DFT results

With AM05, we obtain for Ba7GaBi2O2 (I4/mmm, no. 139) a DOS near EF (about ±0.4 eV) of 0.456 states/eV per atom.
Calculations on the (110) surface of TiAu3Zn2 (P4/mmm) (10.8 Å film) with DFT (LDA) yield a workfunction of 4.85 eV.
Calculations on the (10-10) surface of Ta2RuFe3 (P63/mmc) (4.1 Å film) with DFT-PBEsol yield a net magnetization of 1.05 μB/atom.
With DFT-r2SCAN, we obtain for a neutral Fe vacancy (site 2 of 4) in MgTa3Fe8 (P3m1) (36-atom cell, from the pure elements) an E_f of 2.12 eV.